* Ba2ZnS3 (Pnma): r2SCAN meta-GGA ionisation energy of a hydrogen-like donor 80.4 meV, effective Bohr radius of a hydrogenic donor 7.3 Å, static relative permittivity εr screening a point charge 12.6